First-principles data

Q: What does r2SCAN meta-GGA give for NbNiSn [F-43m, no. 216] (under an applied pressure of 4.5 GPa) (remark: without LO-TO splitting)?
A: The highest phonon wavenumber at q = 0 (without LO–TO splitting) is 231 cm^-1.

Task: estimate the DFT-LDA result for BaCu3O5Sr [Amm2, no. 38].
Answer: volume per atom 13 Å^3/atom

Task: estimate the DFT (PBEsol) result for Cl4F2Rb2Sn [C2/m, no. 12].
Answer: calculated band gap 3.3 eV

Q: What does HSE06 hybrid DFT give for HgK2Se2 [I4/mmm, no. 139]?
A: The calculated lowest direct bandgap is 2.661 eV.

Task: estimate the HSE06+D3 result for AlSCl [P-1].
Answer: volume per atom 25 Å^3/atom

Task: estimate the r²SCAN+SOC result for Zn2HgGe3As6 [C2].
Answer: calculated band gap 0.0 eV

Q: What does r²SCAN+D3(BJ) give for Ga3InSeTe3 [P3m1, no. 156] ((0001) biaxial strain, ε = -1.5%)?
A: The calculated lowest direct bandgap is 1.304 eV.

Task: estimate the DFT (PBEsol) result for AgRh2Ti3 [P4/mmm, no. 123].
Answer: min. optical phonon freq. at Γ (imag. as negative) 77.51 cm^-1

Task: estimate the DFT (PBEsol) result for Ti2Ni2GeSi [R3m] (on the lattice of Ti2Pt2GeSi).
Answer: min. optical phonon freq. at Γ (imag. as negative) 77.96 cm^-1

Q: What does DFT (PBEsol) give for MnPt [P4/mmm, no. 123] (uniaxially strained by +0.8% along [001])?
A: The magnetization M is 0.0 μB/atom.

Q: What does DFT (PBEsol) give for beta-BaO8P2Zr?
A: The volume per atom is 15 Å^3/atom.

Q: What does HISS give for Ga2Te3 [I41md, no. 109] ((001) biaxial strain, ε = +0.75%)?
A: The calculated band gap is 2.0 eV.
In the lab, unstrained Ga2Te3 (sphalerite type, F-43m) shows a band gap of 1.1 eV.